First-principles data

Crystal & Case & Functional & Remark & Result \\
\hline
low-density non-crystalline InGaZnO$_{4}$ (mass density 5.53 g/cm³) & metal atom (of those within 4 Å) whose 1s level changes most at an O vacancy (charge +2) & HSE06 ΔSCF on r2SCAN geometries & not checked against measurements; a learned potential made the glass; some sites include a lasting rearrangement of the glass & 1-sigma scatter of the Ga 2p core-electron binding energy shift (ΔCEBE) across 10 sites where the atom concerned is gallium 0.36 eV; 1-sigma scatter of the In 3d core-electron binding energy shift (ΔCEBE) across 14 sites where the atom concerned is indium 0.30 eV; 1-sigma scatter of the Zn 2p core-electron binding energy shift (ΔCEBE) across 8 sites where the atom concerned is zinc 0.21 eV \\
amorphous In-Ga-Zn oxide (In:Ga:Zn = 1:3:2) & nearest metal to an H on metal at an O vacancy holding two H (charge +2) & r2SCAN ΔSCF & not checked against measurements; a learned potential made the glass; some sites include a lasting rearrangement of the glass & 1-sigma scatter of the Ga 2p core-electron binding energy shift (ΔCEBE) across 6 sites where the atom concerned is gallium 0.45 eV \\
amorphous In-Ga-Zn-O (In:Ga:Zn = 1:4:1) & metal atom (of those within 4 Å) whose 1s level changes most at interstitial H (charge +1) & r2SCAN ΔSCF & not checked against measurements; a learned potential made the glass; some sites include a lasting rearrangement of the glass & 1-sigma scatter of the Ga 2p core-electron binding energy shift (ΔCEBE) across 7 sites where the atom concerned is gallium 0.19 eV \\
Ga$_{2}$O$_{3}$ in the amorphous state & nearest metal to an H on metal at interstitial H (charge -1) & r2SCAN ΔSCF & not checked against measurements; a learned potential made the glass; some sites aren't minima in HSE06; some sites include a lasting rearrangement of the glass; most sites probably have a lower form & 1-sigma scatter of the Ga 2p core-electron binding energy shift (ΔCEBE) across 16 sites where the atom concerned is gallium 0.27 eV \\